First-principles data

compound & space group & theory & hole eff. mass (directional harmonic avg.) [m₀] \\
\hline
tetragonal Zn₂CdMg₂S₅ & I4̄m2 & N12 & 0.585 \\